First-principles data

Calculations on tetragonal P42/nmc HfO2 with Gd substituting 6.25% of the cation sites and charge-compensating vacancies on 1.56% of the O sites (in-plane lattice fixed to the polar phase's (001) plane at +1% biaxial strain, most stable orientation of this phase, one Hf30Gd2O63 special quasirandom structure) with LDA (remark: not checked against measurements; the tetragonal cell is distorted, and is tetragonal only on average) yield a min(a_pc, b_pc, c_pc) of 5.046 Å, a middle pseudocubic lattice parameter of 5.122 Å and a longest pseudocubic lattice parameter of 5.251 Å.

Calculations on the gas-phase dissociation 1,4-C6H4(NH2)2 → C6H6N (SMILES Nc1cc[c]cc1) + NH2 (parent molecule: 1,4-diaminobenzene) with ωB97M-V//ωB97X-D3(BJ) (remark: not checked against measurements) yield a BDE(0 K) of 4.46 eV.

With PBE0-D3(BJ)/SMD//B3LYP-D4 with 12 explicit outer waters, we obtain for the acid ionization of [In(NH2OH)(H2O)5]³⁺ in water to H⁺ and the conjugate base [In(NH2OH)(OH)(H2O)4]²⁺ (ligand, in any protonation state: hydroxylamine) (remark: the same calculation in ωB97M-V/SMD missed its lab check; the method's mean absolute error on like measurements is 2.2 log units) a −log₁₀ K_a (T = 25 °C) of 1.6.

With r²SCAN+rVV10, we obtain for a C atom (in C16H41HfN4; bonded to 2 H, N and C; one of 8 alike) of reacted Hf(NEt2)4 (turned into C16H41HfN4 (with H from the slab, on O)) on silanol-terminated SiO2 (α-cristobalite, (101) face) with 4.9 single ≡Si–OH sites per nm² (surface concentration Γ = 0.61 nm⁻²) (remark: other products may be lower) a C-H bond distance of 1.10 Å, a C-N bond distance of 1.45 Å, an interatomic distance between bonded C atoms of 1.52 Å and a vertical offset Δz from the highest non-H atom of the pre-adsorption surface of 1.9 Å.

With transition-state theory on r²SCAN+rVV10, we obtain for bis(cyclopentadienyl)ruthenium adsorbed on a full inhibitor layer of butylphosphonic acid (bound by BuPO3H2 → PC4H10O3* + ½ H2; 5.7 per nm²), less one molecule per cell, on clean (0001) facet of Ru (1.57 nm² periodic slab, gas held at 10 Pa) (remark: not checked against measurements; the reference layer relaxed to a lower form; with estimated vibrations) a log10(θ) at adsorption-desorption equilibrium for the intact molecule, 250 °C, reactions ignored of -8.1.

Calculations on the (Zn_Si + Va_Si) complex in Si (charge -2, spin 1, about C3v symmetry, nucleus: Zn with 3 Si at 2.38 Å, part of the defect, 3.58 Å from the atom with the most spin) with HSE06 (remark: the isotropic part lacks core polarization) yield an a_iso(⁶⁷Zn) of -6.48 MHz and a ⁶⁷Zn anisotropic hyperfine constant b (A∥ = a + 2b) of -0.52 MHz.

With HSE06-D3(BJ)//r²SCAN+rVV10, we obtain for HfI4 adsorbed on a full inhibitor layer of acetic acid (bound by AcOH + OH* → C2H3O2* + H2O; 6.7 per nm²) on amorphous HfO2 with 6.7 OH per nm² (1.19 nm² cell) (remark: not checked against measurements; one patch of a glass that a learned potential made) an energy change on adsorption of the intact molecule (negative if bound) of -1.92 eV.

Calculations on N occupying the oxygen site in a-InGaZnO4 cooled from the melt at 270 K/ps (where the removed O had bonds to Ga (1.83 Å), Zn (2.02 Å) and In (2.14 and 2.21 Å)) with r2SCAN (remark: a learned potential made the glass; not checked against measurements, and a related check on crystals missed; one site in one model) yield an energy of the oxygen vacancy filling reaction with half a molecule of N2 (defect charge 0 unfilled and -1 filled, Fermi level at the conduction band minimum, negative if favoured) of -0.11 eV and an energy of the oxygen vacancy filling reaction with half a molecule of N2 (defect charge +2 unfilled and -1 filled, Fermi level at the conduction band minimum, negative if favoured) of 0.08 eV.

With RPBE//rev-vdW-DF2, we obtain for dissociation of adsorbed CH2NH2 into CHNH2* and H* on Si-terminated CoSi2(111) (remark: not checked against measurements) an energy change of the surface reaction, each species adsorbed on its own of 0.12 eV.

With transition-state theory on HSE06-D3(BJ)//r²SCAN+rVV10, we obtain for the reaction Cl* + H* → HCl(g) (recombinative desorption) at the two atoms of one dimer (Ge-Cl and Ge-H) on otherwise H-covered Si(001)-2×1, with its top three layers of Ge (surface supercell of 2.36 nm²) (remark: r2SCAN+rVV10 missed its lab check on barriers; the products lie above the transition state) a common logarithm of the reaction rate constant over the barrier (s⁻¹) at T = 400 °C of 0.0, a common logarithm of the reaction rate constant over the barrier (s⁻¹) at T = 600 °C of 3.0, a common logarithm of the reaction rate constant over the barrier (s⁻¹) at T = 800 °C of 4.9 and a common logarithm of the reaction rate constant over the barrier (s⁻¹) at T = 1000 °C of 6.2.

Calculations on *CCCHO → *CHCC + *O over Mo(111) with rev-vdW-DF2 (remark: not checked against measurements) yield an energy change of the surface reaction, each species adsorbed on its own of -0.88 eV.

With r²SCAN on r²SCAN+rVV10 geometries, we obtain for the reaction Ta-O + NH3 → Ta-NH2 + H-O of one molecule with one Ta-O bond in amorphous Ta2O5 (at the bond with the lowest transition state found) (remark: barely checked against measurements; a learned potential made the glass; probably about 0.2 eV too low, to judge by coupled cluster on molecules; the search is unsure in glasses with a metal; the attacked bond doesn't fully break; a higher saddle may lie on the way) a transition-state energy above the molecule's lowest state beside the bond of 0.75 eV.

Calculations on H adatom on the Ir(111) surface with an initial CO areal density of 5.6 nm⁻² (A = 1.61 nm²) with rev-vdW-DF2 yield a minimum adsorbate–surface H–Ir distance of 1.60 Å.

Calculations on an isolated pair of neutral O and Se atoms (lowest electronic state found, positive if the Se end is positive) with scalar-relativistic r²SCAN yield a dipole moment μ at an interatomic distance of 0.45 Å of -1.06 D, a dipole moment μ at an interatomic distance of 0.5 Å of -5.32 D, a dipole moment μ at an interatomic distance of 0.6 Å of -4.70 D, a dipole moment μ at an interatomic distance of 0.7 Å of -2.61 D, a dipole moment μ at an interatomic distance of 0.8 Å of -2.00 D and a dipole moment μ at an interatomic distance of 0.9 Å of -1.40 D.

Calculations on an O atom (neighbours Ga at 1.90 Å (which has 4 O), Ga at 1.92 Å (4 O), Zn at 2.01 Å (4 O); 2.64 Å from the defect) at an O vacancy (charge +1; the missing O was bonded to 3 Ga; nearest metals Ga at 1.7 Å, Ga at 1.7 Å, Ga at 1.9 Å, Ga at 3.2 Å and Zn at 3.3 Å) in amorphous Ga-Zn oxide (Ga:Zn = 5:1) with r2SCAN (remark: a learned potential made the glass; this form is never the stable one in HSE06) yield a l = 0 component of the spin population in the atom's PAW augmentation sphere of 0.020 electrons and a spin-up minus spin-down p occupancy of the atom's PAW sphere of 0.080 electrons.

With r²SCAN with HSE06 band edges, we obtain for Ar_i in Al7 In1 N8 (Cm, no. 8) (alloy with ordered site occupancies, growth conditions best suited to forming the defect, μ_Ar − μ_Ar(elemental) = 0 eV) (remark: a lower state may be missing; an unsure finite-size correction; not checked against measurements) a defect formation energy at the valence band maximum (q = +2) of 6.56 eV.

Calculations on Ga on C's site in 3C-SiC (F-43m) (charge +2, 3 unpaired electrons, no free-carrier scattering, 1e20 defects/cm³) with r²SCAN + T-matrix and Boltzmann transport (remark: this method missed its lab check on dopants that give free carriers; the defect's scattering is probably a little low; leaves out scattering by the defect's spin or reorientation) yield a mean phonon-defect scattering rate at 2 THz (force-constant perturbation only) of 0.20 ns⁻¹, a mean phonon-defect scattering rate at 3 THz (force-constant perturbation only) of 1.1 ns⁻¹, a mean phonon-defect scattering rate at 4 THz (force-constant perturbation only) of 4.1 ns⁻¹, a mean phonon-defect scattering rate at 6 THz (force-constant perturbation only) of 84 ns⁻¹, a mean phonon-defect scattering rate at 8 THz (force-constant perturbation only) of 160 ns⁻¹ and a mean phonon-defect scattering rate at 12 THz (force-constant perturbation only) of 100 ns⁻¹.

Calculations on Mg substituting for Zr at the 180° domain wall on (010) in ferroelectric orthorhombic (Pca2_1) ZrO2 (DW type: locally Pbca with tetragonal pattern inverted and no polar-layer offset, charge: -2, defect position in nonpolar parent cell: (0, 0, 0), DW area per defect: 54 Å², DW motion: O through the cation plane) with LDA on r²SCAN+rVV10 geometries (remark: not checked against measurements; uncorrected for its images' field, which can attract the wall) yield an activation energy of the single wall step that crosses the defect, taken in the easier direction of 0.738 eV, an activation energy for the domain wall to step through the defect (harder direction) of 0.789 eV, a highest overall energy barrier for domain-wall motion past the defect in the easier direction of 0.770 eV and an overall migration barrier of the domain wall past the defect in the harder direction of 0.799 eV.

Calculations on tetragonal HfO2:Ge (P42/nmc, Ge at 18.8% of cations) (cell and ions relaxed to zero stress, single Hf26Ge6O64 SQS cell) with r²SCAN+rVV10 (remark: the tetragonal cell is distorted, and is tetragonal only on average) yield a CN_eff(Ge) of 4.8, a mean bond length around Ge of 1.851 Å, a CN_eff(Hf) of 6.2, a mean bond length around Hf of 2.110 Å, a CN_eff(O) of 2.7 and a mean bond length around O of 2.036 Å.

With r2SCAN, we obtain for N_i in beta-Si3N4 (P63/m, no. 176) (overall spin moment 1 μB when the defect charge is 0, 0 μB when it is -1, metastable arrangement when it is -1) (remark: from an extrapolated curve; such barriers missed their lab check, and real ones can be far lower) a ΔE_b for hole capture, q = -1 (classical, from potential energy curves along the configuration coordinate) of 0.46 eV.

Calculations on Ni3Si (Pm-3m) with RPBE + Boltzmann transport (remark: the same calculation in r2SCAN missed its lab check) yield an electron mean free path at 295 K, ρλ/ρ_ph of 6.33 nm and an electronic mean free path at 295 K, weighted by contribution to the current of 10.2 nm.

Calculations on a freestanding ZrO2 membrane with (110) faces and 8 cation layers, derived from the monoclinic P21/c polymorph (H2O adsorbed on both faces, 4 per 39 Å² on each) with r²SCAN+rVV10 (remark: not checked against measurements; some molecules are loosely bound and turn easily; sensitive to the arrangement of H; the k-mesh can miss a band edge) yield a depth of the bulk conduction band minimum below the mean vacuum level of the two faces of 2.65 eV.

Calculations on a Ga atom (neighbours O at 1.86, 1.96, 1.97, 2.03, 2.13 and 2.22 Å; nearest metal Ga at 2.93 Å; 3.04 Å from the defect) at interstitial H (charge 0; as H on metal; nearest metals Ga at 1.8 Å, Ga at 2.3 Å, Ga at 2.7 Å, Ga at 3.0 Å and Ga at 3.0 Å) in Ga2O3 with an amorphous structure with r2SCAN (remark: a learned potential made the glass; this method's Ga and In couplings were 30 to 70% too small in two measured radicals; the isotropic part lacks core polarization; this form is never the stable one in HSE06) yield a Fermi contact term of the ⁶⁹Ga nucleus of -15.5 MHz, a ⁶⁹Ga principal hyperfine coupling (smallest in magnitude) of -14.7 MHz, an intermediate-magnitude principal value of the ⁶⁹Ga hyperfine tensor of -15.7 MHz and a largest-magnitude ⁶⁹Ga A-tensor principal component of -16.1 MHz.

Calculations on an In atom (bonded to 5 O at 2.05 to 2.21 Å) in amorphous indium gallium zinc oxide with an atomic ratio of In:Ga:Zn = 2:1:1 (quenched sample no. 3, free of defects) with LAK on r²SCAN geometries (remark: such values missed their lab check, which had only other elements; a learned potential made the glass) yield a C_Q (e²qQ/h) of ¹¹⁵In of 290 MHz.